- reaction MoH(Cp)* → MoH* + (Cp)* on Mo(321): r2SCAN+rVV10//rev-vdW-DF2 (remark: this method puts whole depositions too far uphill) ΔE_rxn (species adsorbed separately) -0.15 eV
- the reaction Ru(dmbd)(CO)* → Ru(dmbd)* + CO* on Ru(0001), dmbd: 2,3-dimethylbutadiene: r2SCAN+rVV10//rev-vdW-DF2 (remark: this method puts whole depositions too far uphill) ΔE_rxn (species adsorbed separately) 0.04 eV